DFT (r2SCAN) predicts that Eu3Hf3Sb4 [C2/m] has a formation energy from the elements of -0.87 eV atom⁻¹.
DFT (r2SCAN) predicts that Ga2TaO3 [P4/nmm] has a formation energy from the elements of -1.82 eV atom⁻¹.